1. Ir5ScCsGe2 in P4/mmm: r²SCAN shear modulus μ 53 GPa, modulus of elasticity in tension 130 GPa
2. AlRu6ZrC2 in Fm-3m, (100) surface plane: r²SCAN (remark: on the ZrRu2Al side of (100), next to Al, Ru and Zr) r²SCAN barrier height Eb for dissociative chemisorption of gaseous N2 0.36 eV, activation barrier Ea for N2(ads) dissociation calculated with the r2SCAN functional 2.03 eV, DFT-r2SCAN transition-state energy for bond cleavage in N2 0.36 eV, r2SCAN energy of N2 fragments coadsorbed on neighboring sites -1.56 eV
3. Bi8Pb4Ni4Rb in P21, (110) surface plane, spin-restricted: r²SCAN surface energy per unit area 0.1 J m-2
4. AlV4O8 in R3m, element: O: r2SCAN+U energy to create one oxygen vacancy on a crystal facet 4.57 eV
5. MgCa5Li8Si4N12 in P2/m: r²SCAN density 2.84 g/cm³, energy above the lowest-energy combination of other phases 7 meV atom⁻¹, cohesive energy (E_coh) 4.50 eV/atom
6. Ti6ON2 in P-31m, (2-1-12) surface plane: r²SCAN surface energy per unit area 2.3 J m-2
7. trigonal K2GeF6: r2SCAN+rVV10 calculated energy band gap 7.3 eV
8. Nb4HfSi2Sb in I4/mcm: r²SCAN bulk modulus B0 179 GPa
9. AgMnF6 in P-1: r2SCAN+U bulk modulus B0 34 GPa
10. Ir2Fe2Mg in P4/nmm: r²SCAN magnetic moment 1.6 μB/atom
11. Re4V3N5 in P-6m2: r²SCAN density 13.43 g/cm³, energy above the lowest-energy combination of other phases 2 meV atom⁻¹, cohesive energy (E_coh) 6.41 eV/atom, electronic DOS g(EF) 0.22 per eV per atom
12. Sn4Ni8Hf7Sb4 in I-4m2: r2SCAN+rVV10 ΔEf -0.7 eV/atom
13. SiS in P21/c: HSE06+D3 calculated direct gap Eg^dir 1.01 eV, density 2.35 g/cm³, energy above the lowest-energy combination of other phases 77 meV atom⁻¹ [experiment: SiS (phase not stated): density 1.853 g/cm³ (288 K)]
14. TaNb in P4/nmm, (102) surface: r²SCAN vacuum work function 4.7 eV
15. brownmillerite-type GaMnCa2O5 in Ima2: r²SCAN (remark: the magnetic order is undecided) largest local moment 3.29 μB, μ_0M_s 0.42 T, absolute DOS spin polarization at EF 100 %, energy advantage of parallel spin alignment over the best alternative arrangement 9 meV per magnetic atom
16. Ti2W3N5 in Cm, neutral N vacancy, N-rich: r²SCAN defect formation energy -0.2 eV